Computed values

Task: estimate the DD-PBE0 on HSE06 geometries result for the carbon–oxygen complex (C_Si–O_C) in zinc-blende silicon carbide (3C polytype, charge +1, spin 1/2, about C3v symmetry, nucleus: C with 4 Si at 1.87 to 1.89 Å, 3.55 Å from the atom with the most spin, mean of 3 alike).
Answer: isotropic HFCC for ¹³C 8.78 MHz, axial component b of the carbon-13 hyperfine tensor (A∥ = a + 2b) 0.20 MHz and N↑ − N↓ in the atom's Voronoi cell 0.001 electrons

Task: estimate the r2SCAN on HSE06 geometries result for the nitrogen–sulfur complex (N_C–S_C) in diamond (carbon) (charge 0, spin 1/2, about Cs symmetry, nucleus: C with 4 C at 1.53 to 1.57 Å, 2.89 Å from the atom with the most spin, mean of 2 alike) (remark: this charge is never the stable one; in a test radical the isotropic part was over 25% off the all-electron value).
Answer: isotropic HFCC for ¹³C 26.5 MHz and axial component b of the carbon-13 hyperfine tensor (A∥ = a + 2b) 0.27 MHz

Task: estimate the hybrid DFT (HSE06) result for the carbon–fluorine complex (C_O–F_O) in o-hafnia (space group Pca21) (charge +2, spin 1/2, on the O site with 3 Hf at a mean 2.10 Å and the O site with 3 Hf at a mean 2.10 Å, about C1 symmetry, nucleus: C with 1 O at 1.43 Å and 4 Hf at 2.17 to 2.85 Å, part of the defect and with the most spin) (remark: the electron may be partly the host's own).
Answer: isotropic HFCC for ¹³C 33.7 MHz, axial component b of the carbon-13 hyperfine tensor (A∥ = a + 2b) 57.6 MHz, N↑ − N↓ in the atom's Voronoi cell 0.629 electrons, integrated s spin density inside the atomic PAW sphere 0.015 electrons and p-orbital spin population in the atom's PAW sphere 0.304 electrons